Q: What does HSE06 give for BiSbTeSe2 in R3m?
A: The mean hole mass within the layers in HSE06 is 0.13 mₑ.

Task: estimate the HSE06 result for Sb4Te3Se3 in Cm.
Answer: mean hole mass within the layers in HSE06 0.12 mₑ

Q: What does HSE06 give for Dy₂GeI₂ in R3̄m?
A: The mean hole mass within the layers in HSE06 is 0.511 mₑ.